LaPt2Au3 (Imm2) / r2SCAN / mean atoms-in-molecules (AIM) basin volume for La: 19.1 Å^3 / mean atoms-in-molecules (AIM) basin volume for Pt: 19.2 Å^3 / mean atoms-in-molecules (AIM) basin volume for Au: 19.7 Å^3
FrTl3Cl4 (Cmmm) / r2SCAN+rVV10 / mean atoms-in-molecules (AIM) basin volume for Fr: 41.6 Å^3 / mean atoms-in-molecules (AIM) basin volume for Tl: 33.5 Å^3 / mean atoms-in-molecules (AIM) basin volume for Cl: 34.3 Å^3
Cu10Zn2Sb4S13 (I-42m) / r2SCAN / mean atoms-in-molecules (AIM) basin volume for Cu: 14.0 Å^3 / mean atoms-in-molecules (AIM) basin volume for Zn: 14.2 Å^3 / mean atoms-in-molecules (AIM) basin volume for Sb: 24.0 Å^3 / mean atoms-in-molecules (AIM) basin volume for S: 22.6 Å^3
NaOsH2Cl8 (C2/m) / r2SCAN+rVV10 / mean atoms-in-molecules (AIM) basin volume for Na: 9.3 Å^3 / mean atoms-in-molecules (AIM) basin volume for Os: 12.9 Å^3 / mean atoms-in-molecules (AIM) basin volume for H: 3.7 Å^3 / mean atoms-in-molecules (AIM) basin volume for Cl: 30.2 Å^3
Cu3ZnTe4 (P-43m) / r2SCAN / mean atoms-in-molecules (AIM) basin volume for Cu: 15.4 Å^3 / mean atoms-in-molecules (AIM) basin volume for Zn: 14.1 Å^3 / mean atoms-in-molecules (AIM) basin volume for Te: 33.0 Å^3
Sc5Te (Cm) / r2SCAN / mean atoms-in-molecules (AIM) basin volume for Sc: 20.2 Å^3 / mean atoms-in-molecules (AIM) basin volume for Te: 36.5 Å^3
Sc5Ir4Cu (P4/mmm) / r2SCAN / mean atoms-in-molecules (AIM) basin volume for Sc: 9.8 Å^3 / mean atoms-in-molecules (AIM) basin volume for Ir: 24.1 Å^3 / mean atoms-in-molecules (AIM) basin volume for Cu: 21.0 Å^3
beta-silver molybdate / r2SCAN / mean atoms-in-molecules (AIM) basin volume for Ag: 17.0 Å^3 / mean atoms-in-molecules (AIM) basin volume for Mo: 11.2 Å^3 / mean atoms-in-molecules (AIM) basin volume for O: 13.8 Å^3
Tb2AuAl6Si4 (R-3m) / r2SCAN / mean atoms-in-molecules (AIM) basin volume for Tb: 18.1 Å^3 / mean atoms-in-molecules (AIM) basin volume for Au: 38.6 Å^3 / mean atoms-in-molecules (AIM) basin volume for Al: 7.9 Å^3 / mean atoms-in-molecules (AIM) basin volume for Si: 33.3 Å^3
SrMgZnIn2 (I4mm) / r2SCAN / mean atoms-in-molecules (AIM) basin volume for Sr: 21.9 Å^3 / mean atoms-in-molecules (AIM) basin volume for Mg: 10.7 Å^3 / mean atoms-in-molecules (AIM) basin volume for Zn: 28.6 Å^3 / mean atoms-in-molecules (AIM) basin volume for In: 33.7 Å^3
Ca3Pd8Pt (R-3m) / r2SCAN / mean atoms-in-molecules (AIM) basin volume for Ca: 13.4 Å^3 / mean atoms-in-molecules (AIM) basin volume for Pd: 19.5 Å^3 / mean atoms-in-molecules (AIM) basin volume for Pt: 22.9 Å^3
La3Co3Sb (P21/m) / r2SCAN / mean atoms-in-molecules (AIM) basin volume for La: 26.0 Å^3 / mean atoms-in-molecules (AIM) basin volume for Co: 17.7 Å^3 / mean atoms-in-molecules (AIM) basin volume for Sb: 43.1 Å^3